DFT results

Compound & Symmetry & System & Theory & Remark & Volume [Å³/atom] \\
\hline
CaAuGa$_{6}$ intermetallic & P4/mmm & 5 GPa & SevenNet-l3i5 (machine-learned potential) & doubtful: it relaxed to a cell whose proportions differ from the given one's by over 8% & 19.1 \\
copper chromium selenide Cu$_{2}$CrSe$_{4}$ & I$\bar{4}$2m & - & r²SCAN+rVV10 & - & 21.8 \\